Calculated properties

Crystal & Space group & Theory & Result \\
\hline
TeSe$_3$O & P1 & r²SCAN with spin–orbit coupling & valence-band spin splitting 16 meV; coefficient α of the SOC-induced valence-band spin splitting 0.16 eV Å; SOC-induced conduction-band spin splitting 44 meV \\
ordered Cs$_{0.5}$Na$_{0.5}$AgSe & P$\bar{3}$m1 & r²SCAN with spin–orbit coupling & valence-band spin splitting 0.00 meV; coefficient α of the SOC-induced valence-band spin splitting 0.00 eV Å; SOC-induced conduction-band spin splitting 0.00 meV; spin-splitting parameter α of the conduction band 0.00 eV Å \\
ghiaraite (CaCl$_2$·4H$_2$O) & - & r²SCAN with spin–orbit coupling & valence-band spin splitting 0.00 meV; coefficient α of the SOC-induced valence-band spin splitting 0.00 eV Å; SOC-induced conduction-band spin splitting 0.00 meV; spin-splitting parameter α of the conduction band 0.00 eV Å \\
Mg(SH)I & P6$_3$mc & r²SCAN with spin–orbit coupling & valence-band spin splitting 0.00 meV; SOC-induced conduction-band spin splitting 0.00 meV; spin-splitting parameter α of the conduction band 0.13 eV Å \\